DFT results

formula, space group, system, theory, result, observed
α-BeCl2, Ibam, -2% biaxial strain in the (100) plane, HSE06, calculated band gap 7.9 eV, -
ordered EuS0.5Te0.5, P4/mmm, -1% uniaxial strain along [001], MACE-MPA-0 (machine-learned potential), "energy relative to the unstrained cell 0.988 meV/atom; uniaxial stress, positive in tension -1.059 GPa", -
SnAu2Ag, F-43m, -, LDA, formation energy 0.0 eV per atom, -
WZn6O8, Fm-3m, -, r2SCAN+rVV10, volume 11 Å³ per atom, -
gamma′-Ni4N, -, -, SevenNet-l3i5 (machine-learned potential), volume 10 Å³ per atom, -
HfSiO4, Cmmm, on the lattice of GeSiO4, PBEsol, lowest optical phonon at the zone centre (negative if imaginary) -175.4 cm⁻¹; mean electronic relative permittivity 4.226; long-wavelength refractive index (mean over directions) 2.056, unstrained HfSiO4 (phase not stated): electronic permittivity = 3.8
BiAuH4, Cmmm, at 4.5 GPa, PBE+D3(BJ), calculated band gap 0.0 eV, -
bcc Ni, -, -, PBEsol, density 9.324 g/cm³; mean distance to the nearest neighbour 2.386 Å; lattice constant a 2.755 Å; mean distance from the Ni site to its 8 nearest neighbours 2.386 Å, "Ni (bcc, Im-3m): a = 2.82 Å (film, for GaAs(001), epitaxial on GaAs(001), grown at 170 K); Ni (fcc, Fm-3m): density = 8.9 g/cm³ (298 K)"
SrCaRu2O6, I-42m, -, r2SCAN, lattice constant a 5.454 Å; lattice constant c 7.960 Å; density 5.972 g/cm³; mean distance to the nearest neighbour 2.083 Å, -
beta-GaCo, -, -, RPBE, density of states within about 0.2 eV of the Fermi level 0.638 states/eV per atom; mean Fermi velocity 2.479 10⁵ m/s, -
CuAlTe2, P3m1, at 2 GPa, LDA+U, volume 26 Å³ per atom, -
ordered Ge0.25Si0.75, C2/m, "+1.5% uniaxial strain along [100], other dimensions held", WC, calculated band gap 0.4 eV, -
TiRuSrBaO6, P4_2/mmc, -, MACE-MPA-0 (machine-learned potential), formation energy -2.6 eV per atom, -
Al9Pt2Ca, P6/mmm, -, PBE, volume 19 Å³ per atom, -
AlScLa2O6, P4/mmm, -, PBEsol, density 6.211 g/cm³; mean distance to the nearest neighbour 2.069 Å; lattice constant a 3.927 Å; lattice constant c 7.727 Å; mean distance from the Sc site to its 6 nearest neighbours 1.991 Å, -
Ga2AlN3, Immm, -2% uniaxial strain along [100], PET-MAD-S 1.6 (machine-learned potential), "energy relative to the unstrained cell 5.271 meV/atom; uniaxial stress, positive in tension -9.642 GPa", -